Calculated properties

- LaNiCuGa2 (P4/nmm, #129): DFT-r2SCAN colour CIELAB (L*) 77, colour CIELAB (a*) 6, colour CIELAB (b*) 5, colour CIELAB (C*) 8
- Ce2Ru2Sn (Cmmm, #65): DFT-r2SCAN reflectance (450 nm) 56 %, reflectance (550 nm) 57 %, reflectance (633 nm) 60 %, reflectance (650 nm) 60 %
- Na4HgP2 (R-3m, #166): r2SCAN+rVV10 elastic constant (C11) 51.4 GPa, elastic constant (C12) 12.7 GPa, elastic constant (C13) 11.4 GPa, elastic constant (C33) 73.0 GPa, elastic constant (C44) 7.2 GPa, elastic constant (C14) -2.6 GPa
- CuCrHfS4 (P2/m, #10): DFT-r2SCAN mean Bader charge (Cu) 0.61 e, mean Bader charge (Cr) 1.39 e, mean Bader charge (Hf) 2.22 e, mean Bader charge (S) -1.06 e
- ZrTiAl (Cmcm): DFT-r2SCAN states at the Fermi level per eV per atom of its element (Zr 4d) 0.65, states at the Fermi level per eV per atom of its element (Ti 3d) 0.91, states at the Fermi level per eV per atom of its element (Al 3p) 0.13
- SrAg2Al (R-3m, #166): DFT-r2SCAN nearest neighbours (Ag–Al) 2.69 Å, nearest neighbours (Sr–Ag) 3.22 Å
- NaGdOSe (I-4m2, #119): DFT-r2SCAN field gradient Vzz (Na) 0.33 ×10²¹ V/m², field gradient's asymmetry (Na) 0.47, quadrupole coupling size (Na) 0.833 MHz, highest NQR line (Na) 0.431 MHz, field gradient Vzz (Gd) -16.3 ×10²¹ V/m², field gradient's asymmetry (Gd) 0.31
- KPrGeS4 (P21): DFT-HSE06 (remark: 4f levels left out) calculated band gap 3.30 eV
- Y5Te5Se2 (C2/m, #12): r2SCAN+rVV10 absorption of a small sphere in water (400 to 700 nm) 3.5 μm²/μm³, absorption of a small sphere in water (700 to 1350 nm) 4.2 μm²/μm³
- LiCaAlH6 (P-31c): r2SCAN shifted to the HSE06 gap refractive index at 589 nm (across c) 1.91, refractive index at 589 nm (along c) 1.89
- FeAs3O9 (Cc): r2SCAN+U elastic constant (C44) 33.4 GPa, elastic constant (C55) 35.0 GPa, elastic constant (C66) 46.5 GPa, elastic constant (C15) -12.7 GPa, elastic constant (C25) -3.2 GPa, elastic constant (C35) -3.0 GPa
- Ag3Ga2Al (Pmmn, #59): DFT-r2SCAN electrons per atom (filled shells, Ag 4d) 9.8, band centre from the Fermi level (filled shells, Ag 4d) -5.55 eV, electrons per atom (filled shells, Ga 4s) 1.3, band centre from the Fermi level (filled shells, Ga 4s) -6.12 eV, electrons per atom (filled shells, Ga 4p) 2.3, band centre from the Fermi level (filled shells, Ga 4p) -4.07 eV
- Mn3ZnN (P21/m, #11): DFT-r2SCAN calculated band gap 0.00 eV
- AgNiF4 (P21/c, #14): r2SCAN+U electron mass (at 5° from a) 2.2 m_e, electron mass (along b) 5.3 m_e, electron mass (at 5° from the normal to the ab plane) 10 m_e
- ScNiGe (Pnma, #62): DFT-r2SCAN mean interband ε2 from 800 to 2500 nm 21
- Sr3Y(BO3)3 (R-3, #148): DFT-HSE06 calculated band gap 6.44 eV
- BaRhAgSb2 (P4/nmm, #129): r2SCAN+rVV10 states at the Fermi level per eV per atom of its element (Ba 5d) 0.24, states at the Fermi level per eV per atom of its element (Rh 4d) 0.54, states at the Fermi level per eV per atom of its element (Ag 4d) 0.062, states at the Fermi level per eV per atom of its element (Sb 5s) 0.047, states at the Fermi level per eV per atom of its element (Sb 5p) 0.42
- Ta3Te4S2 (P3m1): r2SCAN+rVV10 states at Fermi level with spin-orbit coupling 0.77 per eV per atom
- CsAc2(IO6)(O2) (P2/m, #10): DFT-r2SCAN field gradient Vzz (Cs) 7.84 ×10²¹ V/m², field gradient's asymmetry (Cs) 0.20, quadrupole coupling size (Cs) 0.650 MHz, highest NQR line (Cs) 0.139 MHz, field gradient Vzz (Ac) -21.0 ×10²¹ V/m², field gradient's asymmetry (Ac) 0.64
- Sr3AsCl3 (Pm-3m): r2SCAN+rVV10 electron density of states mass 1.2 m_e, effective density of conduction states at 300 K 3.4e+19 per cm³, distance to the next conduction band 0.00 eV, hole mass 0.53 m_e, hole density of states mass 1.2 m_e, effective density of valence states at 300 K 3.1e+19 per cm³
- Ba3Au2Sn2 (C2/m): DFT-r2SCAN states at the Fermi level 0.56 per eV per atom
- TaOsTe4 (Pmn21, #31): r2SCAN+rVV10 electrons per atom (filled shells, Te 5p) 4.1, band centre from the Fermi level (filled shells, Te 5p) -3.22 eV
- La6RuIr2 (P21/c): DFT-r2SCAN mean Bader basin volume (La) 29.6 Å³, mean Bader basin volume (Ru) 29.1 Å³, mean Bader basin volume (Ir) 35.5 Å³
- CaRh2Sn2 (P4/nmm, #129): DFT-r2SCAN permittivity at 633 nm (ε1) -7.0, permittivity at 633 nm (ε2) 11
- Sc4Pt5Cu (P4/mmm): DFT-r2SCAN interband ε2 (3 eV) 8.8, interband ε2 (5 eV) 13
- SrCu2SeS (Cmcm, #63): DFT-r2SCAN quadrupole coupling size (Cu) 20.2 MHz, highest NQR line (Cu) 10.2 MHz, field gradient Vzz (Se) -24.8 ×10²¹ V/m², field gradient's asymmetry (Se) 0.57, field gradient Vzz (S) 8.80 ×10²¹ V/m², field gradient's asymmetry (S) 0.19
- NaScTe4 (P4/nbm, #125): r2SCAN+rVV10 energy of formation -0.89 eV per atom
- Sr2Pb2DyCu3O8 (P4/mmm, #123): DFT-r2SCAN hole mass (in the ab plane) 0.38 m_e
- GdSI (Pmmn): r2SCAN+rVV10 volume 34.9 Å³ per atom
- Mg2InSn (P4/mmm, #123): DFT-r2SCAN interband ε2 (3 eV) 12, interband ε2 (5 eV) 1.7
- Ni2CuSb (Fm-3m): DFT-r2SCAN electrons per atom (filled shells, Ni 3d) 9.0, band centre from the Fermi level (filled shells, Ni 3d) -1.99 eV, electrons per atom (filled shells, Cu 3d) 9.8, band centre from the Fermi level (filled shells, Cu 3d) -3.14 eV, electrons per atom (filled shells, Sb 5s) 1.6, band centre from the Fermi level (filled shells, Sb 5s) -11.13 eV
- La8As5P (I-4): r2SCAN+rVV10 shear modulus 34.6 GPa, Young's modulus 88.9 GPa, Poisson ratio 0.28, density 6.58 g/cm³, hydrostatic bulk modulus 68.7 GPa, universal anisotropy index 0.22